LDA run on rhombohedral Sc3GaO6 [R3, no. 146] (remark: doubtful: it includes the strain energy of another functional's geometry) finished: energy of mixing ΔE_mix (reference states: Sc2O3 and Ga2O3, both in space group R-3c) = 24.21 meV/atom